Q: What does r2SCAN+U give for Sr3CaFe4O12 (space group Amm2)?
A: The magnetic moment is 0.80 μ_B/atom.

Task: estimate the DFT-r2SCAN result for Sc8Fe2Pd (space group C2/m).
Answer: magnetic moment 0.00 μ_B/atom

Task: estimate the r2SCAN+U result for Cs2NaCoO4 (space group P21/m).
Answer: magnetic moment 0.00 μ_B/atom

Q: What does DFT-r2SCAN give for LaSc4Si4 (space group P212121)?
A: The magnetic moment is 0.13 μ_B/atom.

Task: estimate the r2SCAN+rVV10 result for Na2CeSnI8 (space group P2/m).
Answer: magnetic moment 0.07 μ_B/atom

Q: What does r2SCAN+U+rVV10 give for CuZn2Cl6 (space group C2/c)?
A: The magnetic moment is 0.11 μ_B/atom.

Q: What does r2SCAN+U give for CaFe4O6 (space group Cmcm)?
A: The magnetic moment is 0.00 μ_B/atom.

Task: estimate the DFT-r2SCAN result for Sc4MgZr (space group C2/m).
Answer: magnetic moment 0.00 μ_B/atom

Q: What does DFT-r2SCAN give for MnSc2ZrS6 (space group R3)?
A: The magnetic moment is 0.00 μ_B/atom.

Q: What does r2SCAN+rVV10 give for NaAgSbBr6 (space group P312)?
A: The magnetic moment is 0.08 μ_B/atom.

Task: estimate the r2SCAN+rVV10 result for Tl2Cr2SiTe6 (space group C2/m).
Answer: magnetic moment 0.00 μ_B/atom

Q: What does r2SCAN+U+rVV10 give for CaVBr4 (space group C2/m)?
A: The magnetic moment is 0.00 μ_B/atom.

Q: What does DFT-r2SCAN give for NaPdNp2S4 (space group Cmcm)?
A: The magnetic moment is 0.88 μ_B/atom.

Task: estimate the DFT-r2SCAN result for VPd5Al (space group P4/mmm).
Answer: magnetic moment 0.00 μ_B/atom

Task: estimate the DFT-r2SCAN result for MnFeSi (space group Pnma).
Answer: magnetic moment 1.68 μ_B/atom

Task: estimate the DFT-r2SCAN result for Sr2EuMoO6 (space group P21/c).
Answer: magnetic moment 0.70 μ_B/atom